Simulation summary

compound & system & theory & remark & mode-averaged phonon-defect scattering rate at 1.5 THz with only the interatomic force constants (IFCs) perturbed [ns⁻¹] & mode-averaged phonon-defect scattering rate at 2 THz with only the interatomic force constants (IFCs) perturbed [ns⁻¹] & mode-averaged phonon-defect scattering rate at 3 THz with only the interatomic force constants (IFCs) perturbed [ns⁻¹] & mode-averaged phonon-defect scattering rate at 4 THz with only the interatomic force constants (IFCs) perturbed [ns⁻¹] & mode-averaged phonon-defect scattering rate at 6 THz with only the interatomic force constants (IFCs) perturbed [ns⁻¹] & mode-averaged phonon-defect scattering rate at 8 THz with only the interatomic force constants (IFCs) perturbed [ns⁻¹] \\
\hline
rutile tin dioxide & Ga substituting for Sn, charge state +1, free-carrier scattering neglected, defect concentration 1 × 10²⁰ cm⁻³ & HSE06 (partly with r²SCAN force constants) + T-matrix and Boltzmann transport & the same calculation in r2SCAN missed its lab check on dopants that give free carriers; the defect's scattering is probably a little low & 2.4 & 10 & 91 & 78 & 100 & 100 \\